trigonal Rb2LiRhBr6 (11-20) (P-3m1), 10.9 Å film by HSE => surface energy 0.1 J/m2
cubic ScZrZn2 (110) (Fm-3m), 9.3 Å film by r2SCAN+SOC => surface energy 1.6 J/m2
monoclinic Cs2KRbSe6 (Cm) by optPBE-vdW => volume 36 Å³/atom
tetragonal Ti2NiAl (100) (I4/mmm), 6.2 Å film by LDA (remark: doubtful: it includes the strain energy of another functional's geometry) => surface energy 2.1 J/m2
hexagonal Pd6Cu2Ge (P-62m), neutral missing palladium atom (12-fold site), 27-atom cell by HISS => density of states within about 0.4 eV of the Fermi level 0.283 states/eV per atom
MgSc4PdCu2 (R-3m) by r2SCAN+D3(BJ) (remark: doubtful: it includes the strain energy of another functional's geometry) => formation energy -0.4 eV/atom
stannite-type Cu2HgGeS4, zinc substitutional on copper, 1 in 8 by r2SCAN+rVV10+SOC (remark: doubtful: it includes the strain energy of another functional's geometry) => substitution energy 0.1 eV
ordered GaSe0.5S0.5, 2D form by GGA-PBEsol => ionization potential 6.0 eV
tetragonal Zr5Fe4Rh (110) (P4/mmm), 6.7 Å film by HSE (remark: doubtful) => work function 4.1 eV
tetragonal LuAu4 (110) (I4/m), 14.1 Å film by r²SCAN => density of states within about 0.2 eV of the Fermi level 0.332 states/eV per atom
hexagonal VSn2 (P6222) by HSE => density of states within about 0.2 eV of the Fermi level 0.251 states/eV per atom, spin polarisation near the Fermi level -39.99 %, largest spin moment on one atom 1.415 μB
trigonal SrPbZn2O2S2 (P3m1), 2D form, 1 layer by HSE (remark: doubtful: it includes the strain energy of another functional's geometry) => formation energy -1.3 eV/atom
orthorhombic Rb2Cu2HfTe4 (C222), bismuth substitutional on tellurium, 1 in 16 by r2SCAN+D3(BJ)-ATM (remark: doubtful: it includes the strain energy of another functional's geometry) => substitution energy 2.0 eV
orthorhombic Mg3HgTe2Se2 (Cmm2) by HSE => density 4.691 g/cm³, mean distance to the nearest neighbour 2.659 Å, lattice constant a 8.832 Å, lattice constant b 8.844 Å, lattice constant c 6.224 Å, mean distance from Te to its 4 nearest neighbours 2.777 Å
tetragonal LaRuSn3 (I4mm), zinc substitutional on tin (6-fold site), 1 in 15 by r²SCAN => lattice constant a 4.732 Å, lattice constant c 11.11 Å, mean distance from the doped site to its 2 nearest neighbours 2.511 Å, change in volume per atom -1.121 %
orthorhombic copper germanate (Pmma), selenium substitutional on germanium, 25% Se by r2SCAN+rVV10 (remark: not the ground state) => lattice constant b 2.988 Å, lattice constant c 4.881 Å, mean distance from the doped site to its 4 nearest neighbours 1.940 Å, change in volume per atom 1.941 %